hexagonal Ca3AgAl3Ge2 (11-21) surface (P-62m), outermost layer half a plane of AgAl, subsurface 2 Ge and, on the other side, outermost layer half a plane of AgAl, subsurface Ca; r²SCAN; γ_avg 1.05 J m-2; average isotropic surface stress (positive = tensile) 0.7 N/m
η-carbide-type Ti4Ir2O (111) surface, outermost layer TiO3, subsurface 3 Ti and, on the other side, outermost layer 3 Ti, subsurface 3 Ir; r²SCAN; γ_avg 2.25 J m-2; average isotropic surface stress (positive = tensile) 1.8 N/m